Relaxed structures from a DFT study of randomly placed Ta atoms on Ti sites in TiN (Fm-3m); 2.9 per 100 lattice sites, or 6% of the Ti sites

They can include metastable forms, forms that only their symmetry keeps from distorting, and reference structures, such as a clean host or a free molecule. Many lattices were held, and may come from another functional. Learned potentials proposed many of the starting structures, and made any amorphous part.

A periodic cell (104 N, 6 Ta and 98 Ti atoms), relaxed in PBEsol with the lattice free:
208
Lattice="6.3413 -8.4491 6.3421 -10.5479 -6.3224 -0.0016 4.2235 -6.3321 -10.5597" pbc="T T T"
Ta -4.209 -12.662 -8.456
Ti 0.006 -12.659 -8.453
Ti 2.116 -10.552 -8.452
Ti -2.082 -10.535 -8.452
Ti 0.004 -8.455 -8.466
Ti 4.211 -8.463 -8.451
Ti 2.13 -6.336 -8.467
N -4.211 -14.793 -8.447
N -2.077 -12.655 -8.449
N 0.013 -10.552 -8.45
N -4.21 -10.529 -8.444
N -2.099 -8.436 -8.447
N 2.111 -8.445 -8.445
N 4.207 -6.334 -8.443
Ta -2.106 -16.867 -6.331
N 0.046 -16.854 -6.343
Ti -4.23 -14.767 -6.319
Ti 0.027 -14.755 -6.33
N 2.132 -14.764 -6.34
N -2.103 -14.739 -6.342
N -4.215 -12.653 -6.316
Ti -2.087 -12.659 -6.317
N 0.017 -12.653 -6.339
Ti 2.127 -12.66 -6.335
N 4.227 -12.667 -6.333
Ti 6.323 -12.686 -6.333
N -2.106 -10.553 -6.337
N 2.121 -10.558 -6.34
Ti 4.231 -10.557 -6.333
N 6.312 -10.561 -6.333
N -6.32 -10.545 -6.337
Ti -4.215 -10.532 -6.317
Ti 0.006 -10.545 -6.335
Ti -2.123 -8.455 -6.334
N 0.005 -8.463 -6.34
Ti 2.136 -8.46 -6.328
N -4.22 -8.435 -6.334
N 4.229 -8.444 -6.34
Ta 0.003 -6.33 -6.33
N 2.132 -6.33 -6.339
Ti 4.205 -6.329 -6.312
Ti 2.129 -4.203 -6.33
N 0.017 -18.999 -4.197
Ti 2.142 -18.981 -4.221
N -2.098 -16.881 -4.197
Ti 0.029 -16.885 -4.213
N 2.131 -16.88 -4.22
Ti 4.236 -16.888 -4.218
N 6.346 -16.893 -4.224
N -4.211 -14.768 -4.22
Ti -2.114 -14.753 -4.226
N 0.012 -14.766 -4.244
Ti 2.137 -14.773 -4.238
N 4.237 -14.776 -4.226
Ti 6.343 -14.781 -4.215
N 8.449 -14.787 -4.224
Ti -4.212 -12.656 -4.226
N -2.101 -12.653 -4.215
N 2.12 -12.666 -4.223
Ti 4.229 -12.665 -4.218
N 6.337 -12.668 -4.223
Ti 8.44 -12.685 -4.191
Ti 0.01 -12.643 -4.235
Ti 2.12 -10.567 -4.236
N 4.225 -10.556 -4.219
Ti 6.325 -10.557 -4.207
Ti -6.327 -10.545 -4.224
N -4.215 -10.544 -4.217
Ti -2.102 -10.549 -4.224
N 0.009 -10.548 -4.222
Ti -0.011 -8.453 -4.222
N -6.324 -8.437 -4.218
Ti -4.213 -8.434 -4.224
N -2.11 -8.439 -4.223
N 2.116 -8.442 -4.245
Ti 4.239 -8.443 -4.236
N -4.219 -6.327 -4.217
Ti -2.118 -6.327 -4.207
N 0.003 -6.329 -4.197
Ti 2.127 -6.316 -4.22
N 4.228 -6.331 -4.214
Ti 0.001 -4.208 -4.208
N 2.113 -4.216 -4.222
Ti -0.003 -18.973 -2.114
Ti -2.116 -16.895 -2.112
N 0.015 -16.9 -2.099
Ti 2.146 -16.902 -2.107
Ti -4.21 -14.767 -2.111
N -2.123 -14.767 -2.104
Ta 0.011 -14.77 -2.109
N 2.142 -14.773 -2.108
Ti 4.216 -14.776 -2.124
N 6.343 -14.78 -2.125
N -4.212 -12.653 -2.109
N 4.237 -12.669 -2.106
Ti 6.339 -12.657 -2.124
N 8.443 -12.675 -2.096
Ti -2.121 -12.642 -2.109
N 0.007 -12.642 -2.108
Ti 2.138 -12.644 -2.109
Ti -0.009 -10.57 -2.107
N 2.12 -10.571 -2.107
Ti 4.244 -10.572 -2.107
N 6.337 -10.556 -2.103
N -6.321 -10.54 -2.109
Ti -4.212 -10.544 -2.11
N -2.108 -10.545 -2.109
N -8.435 -8.441 -2.117
Ti -6.323 -8.437 -2.112
N -4.213 -8.437 -2.112
Ti -2.103 -8.439 -2.11
N -0.019 -8.444 -2.104
Ta 2.116 -8.442 -2.112
N 4.25 -8.445 -2.106
N -6.321 -6.329 -2.12
Ti -4.218 -6.327 -2.113
N -2.113 -6.327 -2.106
Ti -0.012 -6.315 -2.114
N 2.116 -6.308 -2.104
Ti 4.243 -6.316 -2.108
Ti -2.112 -4.217 -2.111
N -0.001 -4.213 -2.107
Ti 2.114 -4.224 -2.112
Ti 0 -2.109 -2.109
N -2.095 -16.877 0.003
Ti 0.018 -16.898 0.027
N -4.21 -14.772 0.002
Ti -2.113 -14.771 0.023
N 0.013 -14.772 0.026
Ti 2.141 -14.775 0.027
N 4.215 -14.776 0.008
Ti -4.21 -12.657 0.009
N -2.098 -12.66 -0.002
N 2.117 -12.666 0.006
Ti 0.013 -12.646 0.021
Ti 4.213 -12.649 0.01
N 6.341 -12.646 0.006
Ti 2.118 -10.568 0.024
N 4.228 -10.553 0.005
Ti 6.339 -10.563 0.009
Ti -6.322 -10.546 0.007
N -4.21 -10.545 -0.008
Ti -2.099 -10.55 0.005
N 0.009 -10.547 0.004
Ti -8.435 -8.448 -0.012
N -6.322 -8.435 -0.007
Ti -4.212 -8.434 -0.001
N -2.107 -8.439 0.002
Ti -0.008 -8.441 0.019
N 2.117 -8.445 0.024
Ti 4.242 -8.449 0.024
N -8.435 -6.326 -0.029
Ti -6.311 -6.326 -0.016
N -4.211 -6.327 -0.004
Ti -2.105 -6.329 0.001
N 0.002 -6.331 -0.001
Ti 2.111 -6.32 0.019
N 4.225 -6.337 -0.007
N -6.322 -4.217 -0.002
Ti -4.218 -4.221 -0.002
N -2.109 -4.22 -0.001
Ti -0.001 -4.223 0
N 2.112 -4.223 -0.004
Ti -2.109 -2.113 0.001
N 0.001 -2.116 0.001
Ti -0.015 -0.015 -0.004
Ti -2.095 -16.882 2.115
Ti -4.207 -14.784 2.102
N -2.097 -14.773 2.122
Ti 0.013 -14.774 2.111
N -4.21 -12.659 2.094
Ti -2.085 -12.662 2.097
N 0.015 -12.661 2.12
Ti 2.122 -12.668 2.118
N 4.231 -12.666 2.121
N -6.32 -10.553 2.092
N -2.095 -10.55 2.113
Ti 0.009 -10.55 2.111
N 2.12 -10.559 2.122
Ti 4.229 -10.558 2.115
N 6.341 -10.56 2.12
Ti -4.194 -10.534 2.081
N 4.228 -8.452 2.121
Ti -6.306 -8.438 2.092
N -4.207 -8.434 2.112
Ti -2.103 -8.438 2.112
N 0.006 -8.442 2.118
Ti 2.116 -8.446 2.109
Ti 4.212 -6.353 2.081
N -2.105 -6.329 2.112
Ti 0.006 -6.334 2.109
N 2.111 -6.333 2.118
N -0.002 -4.229 2.112
Ti 2.1 -4.22 2.096
N -4.207 -14.8 4.222
Ti -2.076 -14.791 4.229
Ta -4.2 -12.672 4.229
N -2.07 -12.661 4.221
Ti 0.014 -12.666 4.229
N 2.122 -12.666 4.229
N 0.015 -10.554 4.226
Ti 2.118 -10.558 4.229
N 4.229 -10.564 4.229
Ti -2.08 -10.533 4.226
N 2.112 -8.454 4.227
Ti 4.211 -8.467 4.227
Ti 0.012 -8.443 4.226
N 4.198 -6.365 4.226

A periodic cell (104 N, 6 Ta and 98 Ti atoms), relaxed in PBEsol with the lattice free:
208
Lattice="-10.5467 0.0002 -6.3207 -4.2306 8.4454 8.4472 4.2306 8.4458 -8.4475" pbc="T T T"
N -6.312 8.445 -12.659
Ti -4.205 8.463 -12.645
Ti -6.299 8.448 -10.561
Ti -2.116 8.45 -10.569
N 0.01 8.448 -10.576
Ti -8.417 10.558 -10.565
N -6.312 10.558 -10.554
Ti -4.204 10.561 -10.551
N -6.32 6.34 -10.541
Ti -4.206 6.332 -10.55
N -4.209 8.447 -10.549
N -8.431 10.582 -8.467
Ti -6.297 10.573 -8.452
Ti -8.414 12.665 -8.45
Ti -8.434 4.243 -8.416
N -6.32 4.217 -8.432
N -8.433 6.314 -8.43
Ti -6.307 6.314 -8.433
N -4.213 6.331 -8.436
Ti -2.119 6.315 -8.44
Ta -8.433 8.438 -8.442
N -6.298 8.444 -8.433
Ti -4.211 8.446 -8.44
N -2.125 8.444 -8.441
Ta 0.006 8.448 -8.446
N 2.138 8.448 -8.446
N -4.208 10.56 -8.44
Ti -2.114 10.572 -8.442
N -6.313 12.676 -8.436
Ti -8.433 2.11 -6.325
N -6.319 2.116 -6.32
N -8.434 4.219 -6.316
Ti -6.322 4.224 -6.321
N -4.214 4.221 -6.328
Ti -2.106 4.225 -6.328
Ti -8.434 6.318 -6.303
N -6.322 6.328 -6.323
Ti -4.214 6.328 -6.321
N -2.107 6.333 -6.332
Ti 0.002 6.311 -6.316
N 2.112 6.34 -6.337
N -8.434 8.415 -6.294
Ti -6.294 8.426 -6.304
N -4.211 8.441 -6.324
Ti -2.125 8.445 -6.315
N 0.001 8.439 -6.316
Ti 2.132 8.45 -6.319
Ta -8.435 10.565 -6.315
N -6.3 10.551 -6.325
Ti -4.213 10.555 -6.327
N -2.105 10.557 -6.332
Ti 0.005 10.559 -6.336
N 2.119 10.561 -6.341
N -8.432 12.674 -6.315
Ti -6.292 12.668 -6.324
N -4.209 12.67 -6.329
Ti -2.121 12.668 -6.35
Ta -8.434 14.786 -6.324
N -6.299 14.785 -6.324
Ti -10.547 2.113 -4.212
N -8.437 2.116 -4.212
Ti -6.326 2.113 -4.214
N -4.216 2.115 -4.22
N -10.543 4.224 -4.213
Ti -8.435 4.221 -4.212
N -6.325 4.223 -4.211
Ti -4.218 4.224 -4.218
N -2.112 4.223 -4.219
Ti -0.014 4.239 -4.221
N 2.114 4.239 -4.223
Ti -10.547 6.337 -4.212
N -8.436 6.325 -4.204
Ti -6.326 6.331 -4.213
N -4.218 6.331 -4.213
Ti -2.111 6.33 -4.223
N 0 6.339 -4.217
Ti 2.112 6.305 -4.239
N -10.551 8.444 -4.203
Ti -8.435 8.425 -4.196
N -6.324 8.442 -4.206
Ti -4.219 8.44 -4.213
N -2.115 8.439 -4.216
Ti -0.014 8.449 -4.24
N 2.12 8.434 -4.246
Ti -2.124 10.542 -4.224
N 0.001 10.534 -4.225
Ti -10.546 10.557 -4.21
N -8.431 10.553 -4.182
Ti -6.312 10.556 -4.197
N -4.218 10.554 -4.213
N -10.55 12.667 -4.209
Ti -8.437 12.671 -4.177
N -6.325 12.668 -4.213
Ti -4.218 12.668 -4.215
N -2.129 12.67 -4.222
Ta 0.006 12.666 -4.222
Ti -10.564 14.775 -4.191
N -8.436 14.785 -4.187
Ti -6.309 14.779 -4.195
N -4.217 14.781 -4.22
N -6.329 2.114 -2.106
Ti -4.22 2.13 -2.123
N -2.114 2.113 -2.11
Ti -0.016 2.115 -2.097
N -12.636 4.234 -2.112
Ti -10.55 4.222 -2.1
N -8.439 4.224 -2.104
Ti -6.328 4.222 -2.103
N -4.219 4.229 -2.109
Ti -2.111 4.223 -2.109
N -0.001 4.218 -2.112
N -10.541 6.33 -2.105
Ti -8.433 6.334 -2.1
N -6.329 6.332 -2.104
Ti -4.222 6.333 -2.105
N -2.114 6.332 -2.111
Ti -0.013 6.314 -2.11
Ti -12.646 6.363 -2.099
Ti -10.534 8.43 -2.097
N -8.434 8.442 -2.098
Ti -6.328 8.441 -2.102
N -4.22 8.444 -2.105
Ti -2.111 8.443 -2.108
N -0.024 8.437 -2.11
N -10.53 10.557 -2.095
Ti -8.441 10.554 -2.096
N -6.328 10.554 -2.098
Ti -4.219 10.554 -2.102
N -2.117 10.557 -2.111
Ti -0.024 10.556 -2.11
Ti -10.537 12.684 -2.096
N -8.436 12.667 -2.092
Ti -6.328 12.669 -2.103
N -4.225 12.663 -2.105
Ti -2.127 12.67 -2.096
N -0.002 12.675 -2.088
N -6.327 14.781 -2.098
Ti -4.219 14.765 -2.121
N -2.115 14.781 -2.111
Ti -0.016 14.801 -2.114
Ti -0.017 0.019 0.001
N -4.223 2.135 -0.003
Ti -2.102 2.129 0.003
N 0 2.119 0.002
Ti -8.443 4.225 0.005
N -6.336 4.229 0.001
Ti -4.224 4.219 0.002
N -2.108 4.229 -0.005
Ti 0.003 4.225 -0.003
N -12.662 6.332 -0.011
Ti -10.534 6.34 -0.003
N -8.436 6.335 0.008
Ti -6.332 6.338 0.006
N -4.223 6.332 -0.002
Ti -2.114 6.333 0.001
N -0.002 6.328 0
Ti -12.663 8.443 0.013
N -10.55 8.449 0.013
Ti -8.442 8.445 0.008
N -6.331 8.447 0.006
Ti -4.224 8.443 0.003
N -2.12 8.441 -0.002
Ti -0.028 8.426 0.019
N -0.027 10.548 0
N -12.663 10.564 0.038
Ti -10.535 10.558 0.028
N -8.439 10.556 0.013
Ti -6.336 10.557 0.006
N -4.226 10.558 0.001
Ti -2.114 10.554 0.005
Ti -8.442 12.667 0.009
N -6.334 12.662 0.009
Ti -4.227 12.673 0.008
N -2.121 12.665 0.002
Ti -0.027 12.666 -0.003
N -4.225 14.759 0.005
Ti -2.1 14.765 0.002
N -0.022 14.785 0.004
N -4.226 4.231 2.09
Ti -2.099 4.223 2.091
Ti -8.443 6.34 2.119
N -6.336 6.334 2.115
N -2.112 6.327 2.11
Ti -4.227 6.357 2.094
N -8.44 8.449 2.12
Ti -6.335 8.444 2.114
Ti -2.117 8.425 2.096
N -12.666 8.471 2.128
Ti -10.538 8.462 2.123
N -4.226 8.452 2.111
Ti -8.44 10.559 2.123
N -6.339 10.558 2.113
Ti -4.244 10.555 2.098
N -2.117 10.555 2.094
N -4.228 12.661 2.117
Ti -2.116 12.686 2.1
Ti -6.357 6.352 4.225
N -4.231 6.352 4.216
N -10.558 8.447 4.228
Ti -8.45 8.449 4.236
Ti -4.241 8.428 4.223
N -2.113 8.433 4.217
N -6.341 8.451 4.221
Ti -6.336 10.558 4.224
N -4.251 10.556 4.224
Ta -2.117 10.56 4.226
Ti -6.324 8.447 6.321
N -4.225 8.455 6.335

A periodic cell (104 N, 6 Ta and 98 Ti atoms), relaxed in PBEsol with the lattice free:
208
Lattice="0 -8.4414 8.4407 -4.2282 8.4544 8.4538 -12.6586 -2.1071 -2.1069" pbc="T T T"
N -12.661 -2.107 0.005
Ti -10.552 -2.11 -0.001
N -8.441 -2.114 0.003
Ti -12.663 0.003 0.007
N -10.561 -0.001 0.003
Ti -8.461 -0.016 0.005
N -2.102 0 0.005
Ti -12.64 -6.312 2.112
N -12.658 -4.212 2.114
Ti -10.551 -4.217 2.112
N -8.466 -4.221 2.105
Ti -12.662 -2.105 2.118
N -10.564 -2.106 2.113
Ti -8.477 -2.107 2.113
N -6.329 -2.107 2.111
Ti -4.183 -2.108 2.112
N -2.097 -2.104 2.11
N -12.665 0.006 2.118
Ti -10.557 0.007 2.116
N -8.468 0.004 2.121
Ta -6.328 0.008 2.116
N -4.194 0.009 2.115
Ti -2.111 0.003 2.114
N -14.771 2.119 2.122
Ti -12.668 2.116 2.122
N -10.566 2.114 2.124
Ti -8.464 2.117 2.134
N -2.105 2.116 2.117
Ti -12.64 -8.441 4.238
N -12.667 -6.327 4.224
Ti -10.573 -6.329 4.209
N -8.442 -6.331 4.194
Ti -12.661 -4.213 4.224
N -10.56 -4.216 4.222
Ti -8.461 -4.197 4.22
N -6.334 -4.219 4.243
Ti -4.216 -4.199 4.237
N -2.101 -4.195 4.224
N -12.666 -2.101 4.227
Ti -10.558 -2.105 4.227
N -8.444 -2.097 4.219
N -4.22 -2.099 4.224
Ti -2.111 -2.107 4.225
N -14.771 0.01 4.231
Ti -12.668 0.011 4.229
N -10.564 0.008 4.229
Ti -8.461 0.008 4.241
Ti -4.199 0.006 4.242
N -2.105 0.006 4.227
Ti -14.774 2.12 4.233
N -12.668 2.118 4.231
Ti -10.559 2.12 4.232
N -8.444 2.113 4.236
Ti -6.328 2.136 4.244
N -4.221 2.117 4.231
Ti -2.114 2.118 4.23
N -14.775 4.23 4.233
Ti -12.67 4.227 4.234
N -10.56 4.229 4.236
Ti -8.447 4.212 4.248
N -6.33 4.234 4.24
Ti -4.217 4.228 4.233
Ti -6.328 -2.104 4.257
N -6.329 0.012 4.252
Ti -10.573 -8.457 6.332
N -8.446 -8.469 6.326
N -12.664 -8.44 6.339
Ti -12.656 -6.325 6.336
N -10.575 -6.328 6.335
Ta -8.444 -6.343 6.321
N -6.311 -6.328 6.335
Ti -4.236 -6.328 6.349
N -12.674 -4.211 6.336
Ti -10.589 -4.198 6.324
N -8.446 -4.19 6.31
Ti -6.298 -4.198 6.318
N -4.206 -4.213 6.339
N -14.771 -2.098 6.339
Ti -12.669 -2.099 6.336
N -10.562 -2.097 6.333
Ti -8.449 -2.087 6.319
N -6.328 -2.096 6.341
Ti -4.214 -2.1 6.333
N -2.109 -2.1 6.338
Ti -14.772 0.012 6.338
N -12.667 0.01 6.338
Ti -10.561 0.008 6.338
N -8.446 0.014 6.335
Ti -6.327 0.012 6.338
N -4.218 0.011 6.341
Ti -2.112 0.007 6.337
N -14.775 2.122 6.341
Ti -12.672 2.118 6.34
N -10.56 2.118 6.336
Ti -8.445 2.12 6.341
N -6.33 2.123 6.344
Ti -4.215 2.122 6.339
Ti -14.778 4.232 6.341
N -12.67 4.231 6.339
Ti -10.56 4.227 6.343
N -8.443 4.23 6.342
Ti -6.328 4.232 6.344
N -4.221 4.23 6.342
N -14.781 6.338 6.344
Ti -12.674 6.344 6.345
N -10.558 6.336 6.339
Ti -8.442 6.342 6.344
N -6.33 6.339 6.348
Ti -4.22 6.34 6.344
N -2.108 -6.329 6.355
Ti -2.106 -4.199 6.351
N -6.328 -8.439 8.42
Ti -4.201 -8.443 8.429
Ti -6.301 -6.323 8.447
Ti -2.107 -6.328 8.443
N -10.579 -4.212 8.448
N -6.311 -4.208 8.446
Ti -4.224 -4.213 8.449
Ti -14.777 -2.099 8.45
N -12.675 -2.099 8.446
Ti -10.585 -2.087 8.435
N -8.444 -2.069 8.424
Ti -6.301 -2.088 8.433
N -4.21 -2.098 8.448
Ti -2.111 -2.101 8.449
N -14.771 0.012 8.448
Ti -12.67 0.013 8.448
N -10.56 0.011 8.445
Ti -8.447 0.028 8.433
N -6.329 0.013 8.444
Ti -4.216 0.014 8.449
Ti -14.777 2.123 8.449
N -12.667 2.123 8.45
Ti -10.559 2.107 8.432
N -8.446 2.126 8.444
N -4.22 2.122 8.445
Ti -12.687 4.234 8.436
N -10.558 4.23 8.429
Ti -8.429 4.233 8.437
N -6.327 4.235 8.447
Ti -10.557 6.345 8.419
N -8.445 -6.359 8.473
N -12.673 -6.326 8.45
Ti -10.585 -6.338 8.463
N -4.209 -6.328 8.452
N -14.771 -4.21 8.452
Ti -12.659 -4.212 8.451
Ta -8.447 -4.216 8.451
N -2.11 -4.213 8.45
Ti -6.331 2.121 8.452
N -14.784 4.234 8.452
Ti -4.221 4.23 8.451
N -8.445 6.343 8.455
Ti -6.334 6.345 8.453
N -4.224 6.342 8.452
Ti -4.228 8.451 8.454
Ti -6.31 0.01 10.546
Ti -8.442 2.106 10.544
N -6.326 2.126 10.538
Ti -4.207 2.121 10.545
Ti -6.335 4.251 10.547
N -6.328 -6.305 10.564
Ti -4.199 -6.311 10.563
Ti -14.774 -4.213 10.564
N -12.676 -4.214 10.564
Ti -10.587 -4.227 10.573
N -8.445 -4.233 10.595
Ti -6.298 -4.23 10.577
N -4.209 -4.21 10.562
Ti -2.111 -4.214 10.558
N -14.769 -2.102 10.563
Ti -12.664 -2.102 10.558
N -10.581 -2.101 10.562
Ta -8.448 -2.083 10.577
N -6.312 -2.106 10.559
Ti -4.225 -2.1 10.563
Ti -14.784 0.01 10.563
N -12.675 0.007 10.556
Ti -10.57 0.026 10.558
N -8.439 0.036 10.562
N -4.217 0.011 10.56
N -14.78 2.124 10.559
Ti -12.69 2.109 10.562
N -10.563 2.103 10.555
Ta -10.556 4.235 10.564
N -8.42 4.231 10.563
N -4.226 4.233 10.561
Ti -4.227 6.344 10.562
Ti -14.781 -2.1 12.676
N -12.674 -2.107 12.672
Ti -10.572 -2.102 12.689
N -8.444 -2.103 12.702
Ti -6.314 -2.099 12.687
N -4.216 -2.105 12.675
N -14.773 0.012 12.676
Ti -12.67 -0.008 12.655
N -10.563 0.005 12.674
Ti -8.462 0.014 12.692
N -6.334 -0.012 12.674
Ti -4.209 -0.004 12.672
Ti -10.537 2.106 12.676
N -8.462 2.13 12.675
Ta -6.332 2.123 12.674
N -4.203 2.122 12.673
Ti -10.542 -0.002 14.788
N -8.436 0.013 14.786
Ti -6.327 -0.004 14.8
N -4.225 0.01 14.784
